Calculated properties

* monoclinic TiGe$_{2}$F$_{8}$ (No. 15): r²SCAN+U+rVV10 heat of formation -2.82 eV per atom
* triclinic Mg$_{2}$In$_{3}$S$_{6}$ (No. 1): DFT-HSE06 heat of formation -0.97 eV per atom
* orthorhombic Ca$_{2}$ZrO$_{4}$ (No. 61): DFT-r2SCAN heat of formation -3.45 eV per atom
* Ir4Cu (P-3m1): DFT-r2SCAN heat of formation 0.08 eV per atom